Calculated properties

| Formula | Symmetry | Functional | Result |
|---|---|---|---|
| MgBa$_{2}$C$_{6}$O$_{6}$N$_{6}$ | #148 | r2SCAN meta-GGA | N 2p electron count per atom (filled states) 3.9; DOS-weighted average of E − E$_{VBM}$ over occupied N 2p states -3.13 eV |
| Ba$_{4}$Te$_{3}$Br$_{2}$ | #12 | r²SCAN+rVV10 | Br 4p electron count per atom (filled states) 5.8; DOS-weighted average of E − E$_{VBM}$ over occupied Br 4p states -2.94 eV |
| InPt$_{12}$Mg$_{3}$ | #123 | r2SCAN meta-GGA | Pt 5d electron count per atom (filled states) 9.0; occupied Pt 5d band centre relative to E$_{F}$ -3.27 eV; In 5s electron count per atom (filled states) 1.2; occupied In 5s band centre relative to E$_{F}$ -6.27 eV; In 5p electron count per atom (filled states) 2.1; occupied In 5p band centre relative to E$_{F}$ -4.73 eV |
| CuCeCaSe$_{3}$ | #63 | r²SCAN+rVV10 | Ce 5d electron count per atom (filled states) 1.9; Ce 4f electron count per atom (filled states) 1.3; DOS-weighted average of E − E$_{VBM}$ over occupied Ce 4f states -0.22 eV; Cu 3d electron count per atom (filled states) 9.7; DOS-weighted average of E − E$_{VBM}$ over occupied Cu 3d states -2.69 eV; Se 4p electron count per atom (filled states) 4.9 |
| Ta$_{3}$CAs | #63 | r2SCAN meta-GGA | Ta 5d electron count per atom (filled states) 4.0; occupied Ta 5d band centre relative to E$_{F}$ -3.57 eV; C 2p electron count per atom (filled states) 3.3; occupied C 2p band centre relative to E$_{F}$ -5.23 eV; As 4s electron count per atom (filled states) 1.5; occupied As 4s band centre relative to E$_{F}$ -13.13 eV |
| TaWZn4 | F-43m | r2SCAN meta-GGA | Ta 5d electron count per atom (filled states) 4.5; occupied Ta 5d band centre relative to E$_{F}$ -2.09 eV; W 5d electron count per atom (filled states) 5.5; occupied W 5d band centre relative to E$_{F}$ -1.84 eV; Zn 3d electron count per atom (filled states) 9.9; occupied Zn 3d band centre relative to E$_{F}$ -7.68 eV |
| Ni$_{9}$Ti$_{2}$As | #123 | r2SCAN meta-GGA | As 4p electron count per atom (filled states) 3.8; occupied As 4p band centre relative to E$_{F}$ -5.79 eV |
| Sc2AlSi2 | C2/m | r2SCAN meta-GGA | Sc 3d electron count per atom (filled states) 2.0; occupied Sc 3d band centre relative to E$_{F}$ -1.88 eV; Al 3p electron count per atom (filled states) 2.2; occupied Al 3p band centre relative to E$_{F}$ -4.32 eV; Si 3p electron count per atom (filled states) 3.1; occupied Si 3p band centre relative to E$_{F}$ -3.51 eV |
| AlNbTa$_{2}$ | #123 | r2SCAN meta-GGA | Ta 5d electron count per atom (filled states) 4.0; occupied Ta 5d band centre relative to E$_{F}$ -2.13 eV; Nb 4d electron count per atom (filled states) 4.4; occupied Nb 4d band centre relative to E$_{F}$ -2.01 eV; Al 3p electron count per atom (filled states) 2.4; occupied Al 3p band centre relative to E$_{F}$ -2.89 eV |
| Zr2CuIn3 | Cm | r2SCAN meta-GGA | Zr 4d electron count per atom (filled states) 3.2; occupied Zr 4d band centre relative to E$_{F}$ -1.85 eV; Cu 3d electron count per atom (filled states) 9.7; occupied Cu 3d band centre relative to E$_{F}$ -3.29 eV; In 5s electron count per atom (filled states) 1.0; occupied In 5s band centre relative to E$_{F}$ -6.49 eV |
| (C3H6O)(Br2) | C2/c | r²SCAN+rVV10 | C 2p electron count per atom (filled states) 2.8; DOS-weighted average of E − E$_{VBM}$ over occupied C 2p states -4.63 eV; H 1s electron count per atom (filled states) 0.6; DOS-weighted average of E − E$_{VBM}$ over occupied H 1s states -4.40 eV; O 2p electron count per atom (filled states) 4.5; DOS-weighted average of E − E$_{VBM}$ over occupied O 2p states -3.63 eV |
| Al$_{4}$Au$_{3}$CuY$_{2}$ | #115 | r2SCAN meta-GGA | Y 4d electron count per atom (filled states) 2.1; occupied Y 4d band centre relative to E$_{F}$ -2.24 eV; Cu 3d electron count per atom (filled states) 9.7; occupied Cu 3d band centre relative to E$_{F}$ -3.26 eV; Au 5d electron count per atom (filled states) 9.5; occupied Au 5d band centre relative to E$_{F}$ -5.76 eV |
| Ba2AuPaS5 | Cmc21 | r²SCAN+rVV10 | Ba 5p electron count per atom (filled states) 6.0; DOS-weighted average of E − E$_{VBM}$ over occupied Ba 5p states -12.81 eV; Au 5d electron count per atom (filled states) 9.6; DOS-weighted average of E − E$_{VBM}$ over occupied Au 5d states -3.67 eV; Pa 6d electron count per atom (filled states) 2.8; Pa 5f electron count per atom (filled states) 1.7 |
| AgNa$_{2}$K$_{3}$F$_{9}$ | #12 | r2SCAN meta-GGA | K 3p electron count per atom (filled states) 6.0; occupied K 3p band centre relative to E$_{F}$ -10.46 eV; Ag 4d electron count per atom (filled states) 8.7; occupied Ag 4d band centre relative to E$_{F}$ -5.02 eV; F 2p electron count per atom (filled states) 5.7; occupied F 2p band centre relative to E$_{F}$ -2.08 eV |
| ZnTiHf | #107 | r2SCAN meta-GGA | Hf 5d electron count per atom (filled states) 3.3; occupied Hf 5d band centre relative to E$_{F}$ -1.75 eV; Ti 3d electron count per atom (filled states) 3.0; occupied Ti 3d band centre relative to E$_{F}$ -1.37 eV; Zn 3d electron count per atom (filled states) 9.9; occupied Zn 3d band centre relative to E$_{F}$ -7.34 eV |
| C$_{10}$H$_{28}$Cl$_{4}$N$_{4}$O$_{4}$ | #2 | r²SCAN+rVV10 | C 2p electron count per atom (filled states) 2.9; DOS-weighted average of E − E$_{VBM}$ over occupied C 2p states -4.99 eV; H 1s electron count per atom (filled states) 0.6; DOS-weighted average of E − E$_{VBM}$ over occupied H 1s states -5.44 eV; O 2p electron count per atom (filled states) 4.3; DOS-weighted average of E − E$_{VBM}$ over occupied O 2p states -4.12 eV |
| PuAc$_{3}$K$_{4}$Te$_{8}$ | #166 | r²SCAN+rVV10 | K 3p electron count per atom (filled states) 6.0; DOS-weighted average of E − E$_{VBM}$ over occupied K 3p states -13.64 eV; Ac 6d electron count per atom (filled states) 1.8; Ac 5f electron count per atom (filled states) 0.4; DOS-weighted average of E − E$_{VBM}$ over occupied Ac 5f states -2.14 eV; Pu 6d electron count per atom (filled states) 2.0 |
| SnYbI$_{4}$ | #10 | r²SCAN+rVV10 | I 5p electron count per atom (filled states) 5.2; DOS-weighted average of E − E$_{VBM}$ over occupied I 5p states -4.26 eV |
| PtYSi$_{3}$ | #10 | r2SCAN meta-GGA | Y 4d electron count per atom (filled states) 2.2; occupied Y 4d band centre relative to E$_{F}$ -2.88 eV; Pt 5d electron count per atom (filled states) 8.9; occupied Pt 5d band centre relative to E$_{F}$ -4.92 eV; Si 3p electron count per atom (filled states) 2.8; occupied Si 3p band centre relative to E$_{F}$ -4.05 eV |
| CoFeMn$_{2}$ | #216 | r2SCAN meta-GGA | Mn 3d electron count per atom (filled states) 5.6; occupied Mn 3d band centre relative to E$_{F}$ -3.25 eV; Fe 3d electron count per atom (filled states) 6.7; occupied Fe 3d band centre relative to E$_{F}$ -3.31 eV; Co 3d electron count per atom (filled states) 7.8; occupied Co 3d band centre relative to E$_{F}$ -2.54 eV |
| Hf3Cu2Ga4 | C2/m | r2SCAN meta-GGA | Ga 4p electron count per atom (filled states) 2.5; occupied Ga 4p band centre relative to E$_{F}$ -3.33 eV |
| AlNi$_{9}$Fe$_{2}$ | #123 | r2SCAN meta-GGA | Fe 3d electron count per atom (filled states) 6.6; occupied Fe 3d band centre relative to E$_{F}$ -3.76 eV; Ni 3d electron count per atom (filled states) 8.8; occupied Ni 3d band centre relative to E$_{F}$ -2.37 eV; Al 3p electron count per atom (filled states) 2.5; occupied Al 3p band centre relative to E$_{F}$ -4.39 eV |
| Sn$_{3}$Ta$_{2}$Y$_{4}$C$_{3}$ | #15 | r2SCAN meta-GGA | C 2p electron count per atom (filled states) 3.3; occupied C 2p band centre relative to E$_{F}$ -3.17 eV |
| Pt$_{4}$La$_{3}$Ge$_{6}$ | #11 | r2SCAN meta-GGA | Ge 4s electron count per atom (filled states) 1.4; occupied Ge 4s band centre relative to E$_{F}$ -8.83 eV; Ge 4p electron count per atom (filled states) 2.7; occupied Ge 4p band centre relative to E$_{F}$ -3.37 eV |